First-principles data

Crystal; Space group; System; Method; Remark; Result
Ag2Al2SeS3; C2; -3% biaxial strain in the (001) plane; DFT-PBEsol; doubtful; directionally averaged hole effective mass (harmonic mean) 0.596 mₑ
orthorhombic lead chloride; -; ε_biax = +4.5% in the (001) plane; DFT-PBEsol; doubtful; directionally averaged hole effective mass (harmonic mean) 3.656 mₑ
monoclinic SnGe2SiO8; P2/m; -; DFT-PBEsol; -; "directionally averaged hole effective mass (harmonic mean) 1.396 mₑ; shear modulus (VRH average) 127.9 GPa; VRH-averaged elastic modulus E 324.1 GPa; ν_VRH 0.267; longitudinal wave velocity of the polycrystalline aggregate 8.186 km/s"
cristobalite-type germanium dioxide; P41212; -; rev-vdW-DF2; -; directionally averaged hole effective mass (harmonic mean) 2.526 mₑ
YInN2; P-4m2; -; DFT (LDA); -; directionally averaged hole effective mass (harmonic mean) 0.986 mₑ
orthorhombic InB3N3P; Pmm2; -; r2SCAN+D3(BJ); doubtful; directionally averaged hole effective mass (harmonic mean) 0.560 mₑ
Ga4Al2P3As3; Cm; +2% uniaxial strain along [010]; DFT-PBEsol; -; directionally averaged hole effective mass (harmonic mean) 0.194 mₑ
orthorhombic WSnO5; Pmn21; -3.6% axial strain in the [001] direction; DFT-PBE; -; directionally averaged hole effective mass (harmonic mean) 2.910 mₑ
orthorhombic Zn3Cd2Mg3Se8; Cmm2; -; PBE+D3(BJ); -; directionally averaged hole effective mass (harmonic mean) 0.327 mₑ
anatase hafnium oxide; -; P = 9 GPa; DFT (LDA); doubtful; directionally averaged hole effective mass (harmonic mean) 0.992 mₑ
orthorhombic TiHfSr2O6; Pmm2; biaxially strained by +2.4% in the (001) plane, cell otherwise fixed; DFT-PBEsol; doubtful; directionally averaged hole effective mass (harmonic mean) 1.496 mₑ
monoclinic AlInSb2; Cm; -2% axial strain in the [001] direction; DFT-PBE; -; directionally averaged hole effective mass (harmonic mean) 0.129 mₑ
GaB3N2As2; Pmm2; -; DFT-r2SCAN; -; directionally averaged hole effective mass (harmonic mean) 0.360 mₑ
tetragonal Zn5Se2Te3; I-4m2; -; mBJ; -; directionally averaged hole effective mass (harmonic mean) 0.351 mₑ
LaScTa2O8; Cm; -; BLYP; doubtful; directionally averaged hole effective mass (harmonic mean) 4.211 mₑ
orthorhombic zinc chloride; Ibam; -; DFT (LDA); doubtful; directionally averaged hole effective mass (harmonic mean) 1.141 mₑ
tetragonal WMoCdBaO8; I-4; -; DFT-r2SCAN; doubtful; directionally averaged hole effective mass (harmonic mean) 2.165 mₑ
orthorhombic Al2Ga2SbAs3; Fmm2; [001], [010] shear strain component = +3.6%; WC; -; directionally averaged hole effective mass (harmonic mean) 0.132 mₑ
Zr3Si3N8; R3; -; DFT-PBE; -; directionally averaged hole effective mass (harmonic mean) 1.425 mₑ
clinopyroxene MgGeO3; C2/c; at 3 GPa; DFT-PBE; -; directionally averaged hole effective mass (harmonic mean) 2.076 mₑ
Cd3Zn3S5Se; P3m1; -; DFT-PBEsol; -; directionally averaged hole effective mass (harmonic mean) 0.344 mₑ
BiSb3Se4Te2; Pm; +3% biaxial strain in the (001) plane; PBE+D3; doubtful: the gap is so narrow that the bands may be inverted; directionally averaged hole effective mass (harmonic mean) 0.127 mₑ
rhombohedral AlGaIn2S6; R3; -; DFT-PBEsol; doubtful; directionally averaged hole effective mass (harmonic mean) 0.657 mₑ
tetragonal BAlN2; P-4m2; -; DFT (LDA); doubtful; directionally averaged hole effective mass (harmonic mean) 0.753 mₑ